Calculated properties

gaseous AlH2(NMe2) (name: (dimethylamido)dihydridoaluminium) was studied in B2GP-PLYP-D3(BJ)//ωB97X-D3(BJ), where its vertical IE equals 8.54 eV. gaseous MoCl(NH2) (name: amidochloromolybdenum) was studied in PBE0-D3(BJ)//ωB97X-D3(BJ) (remark: not checked against measurements), where its vertical IE equals 8.07 eV, its adiabatic ionization energy equals 7.66 eV and its vertical first electron affinity equals 0.62 eV. gaseous ScCl (name: scandium monochloride) was studied in B2GP-PLYP-D3(BJ)//ωB97X-D3(BJ) (remark: not checked against measurements; a ground state's spin is unsure; not a one-electron transition, so may not be a spectrum's first strong band), where its vertical IE equals 6.51 eV. Within CCSD(T)//ωB97X-D3(BJ), gaseous OsBr3 (name: osmium tribromide) (remark: not checked against measurements) is found to have a vertical IE of 8.87 eV, an adiabatic ionization energy of 8.44 eV, a vertical first electron affinity of 2.75 eV, an adiabatic electron affinity EA_ad of 3.17 eV and an anion vertical detachment energy of 3.66 eV.